At the PET-OMAD-S+D3(BJ) (machine-learned potential) level, Ga2 Se2 Te1 (Cm, No. 8) shows a ΔEf of -0.35 eV atom⁻¹.
At the PBEsol level, MgK2ZnH4F2 (I4/mmm) shows an orientationally averaged effective hole mass (harmonic average) of 0.491 m₀, a modulus of rigidity (Hill average) of 16.68 GPa, an aggregate Young's modulus Y (VRH) of 44.37 GPa, a highest Γ-point phonon frequency of the simulation cell of 1475 cm⁻¹, a ν_VRH of 0.330 and a longitudinal wave velocity of the polycrystalline aggregate of 4.840 km s⁻¹.